Computed values

| formula | space group | method | calculated energy band gap [eV] |
|---|---|---|---|
| SrLiBS₃ | Pnma | HSE06 | 3.42 |
| K3Ga3As4 | Pnna | HSE06 | 1.78 |
| Na3Ag5Cl8 | R-3m | HSE06 | 3.02 |
| MgCuK₂Cl₅ | Cmc2₁ | HSE06 | 3.93 |
| C₁₆H₁₂FNO₅S | P-1 | r²SCAN+rVV10 | 3.62 |
| C₁₈H₁₁ClN₃O₄Re | P-1 | r²SCAN+rVV10 | 2.32 |
| Sn₂AuIr | P-3m1 | r²SCAN | 0.00 |
| Ba₃As₂O | Pbam | HSE06 | 1.08 |
| YCsI₄ | C2/c | HSE06 | 3.95 |
| Cr₂Cs₃O₈H | C2/c | HSE06 | 4.44 |
| PtIr₂Fe₃ | P4/mmm | HSE06 | 0.00 |
| PtLaTe | C2/m | HSE06 | 0.07 |
| C₈H₁₃NO₃S | P2₁ | HSE06 | 5.22 |
| SrCsBrCl₂ | P4/mmm | HSE06 | 5.98 |
| AmMoO4 | C2/c | HSE06 | 0.76 |
| Th₂K₂S₅ | Cmce | HSE06 | 2.00 |